DFT results

r2SCAN+rVV10 gives CsSb2F7 (C2/c) a magnetic moment of 0.00 Bohr magnetons per atom.

r²SCAN predicts that the (0001) surface of Y4ZrSi3 (P-31m) has a surface energy σ of 1.17 J/m2.

a photodiode's simulation (drift-diffusion, with HSE06's gap and AMSET on r2SCAN's bands) gives BiAgP2S6 (P-1) a photodiode cut-off frequency of 0.70 GHz, a bandwidth-efficiency product of 0.70 GHz, a saturation photocurrent density of 69.9 A/cm² and a QE at 355 nm of 100 %.

r2SCAN+rVV10 gives PbS2(0001) (P-3m1) a surface energy σ of 0.16 J/m2.

r²SCAN predicts that Fe3Mn2Ge (I4_1/amd) has a largest site-resolved magnetic moment of 3.20 μB, a saturation magnetic polarisation Js of 0.00 T, an absolute DOS spin polarization at EF of 0.00 % and an energy advantage of parallel spin alignment over the best alternative arrangement of -13 meV per magnetic atom.

r²SCAN predicts that SnPdZr (F-43m) has a BTE-calculated LTC along the a axis at 300 K using r2SCAN of 15.15 W/mK, a κph(300 K) parallel to b from the Peierls–Boltzmann equation at the r²SCAN level of 15.15 W/mK, a c-axis phonon thermal conductivity κph at T = 300 K (Boltzmann transport equation, r²SCAN meta-GGA) of 15.15 W/mK, a cutoff MFP giving half of the total lattice thermal conductivity at 300 K by the BTE with the r2SCAN meta-GGA of 46.7 nm, an isotopically pure average lattice thermal conductivity at 300 K (r2SCAN, BTE) of 16.32 W/mK and a τ_4ph⁻¹/τ_tot⁻¹ for heat-carrying modes (r2SCAN-BTE, T = 300 K) of 5.2 %.

strained cells' levels (r2SCAN, without spin-orbit coupling) gives chalcopyrite ZnGeAs2 (temperature: 600, bands: hse06, carriers: electrons, doping: 19) a conduction-band deformation potential of 7.9 eV.

phonons alone in r2SCAN, at 300 K gives Hf5ScSi4 (Amm2) an electron MFP at 300 K from r²SCAN of 3.5 nm.

r²SCAN gives PtNiSi2 (P2_1/m) a magnetic moment of 0.00 Bohr magnetons per atom.

r²SCAN predicts that Ti6Ge3As2 (Ibam) has a magnetic moment of 0.00 Bohr magnetons per atom.

r²SCAN gives GaHf2(111) (I4/mcm) a surface energy σ of 2.04 J/m2.

Boltzmann equation in PET-OMat, on a structure that the potential relaxed and DFT didn't gives Co2CaF6 (P-31m) (temperature: 300) (remark: without scattering by spins) an average lattice thermal conductivity at 300 K from the Boltzmann transport equation with a machine-learned potential of 5.35 W/mK, a lattice thermal conductivity (LTC) along the highest-LTC direction, MLFF-based BTE, 300 K of 5.97 W/mK, a min. principal κL (300 K, BTE, MLIP) of 4.11 W/mK, a ratio of maximum to minimum directional lattice thermal conductivity at 300 K from the Boltzmann transport equation with a machine learning interatomic potential of 1.45, a κL,avg (300 K, isotopically pure, BTE, MLIP) of 5.36 W/mK and a BTE-calculated a-axis lattice thermal conductivity κL at T = 300 K using a machine learning potential (MLP) of 5.97 W/mK.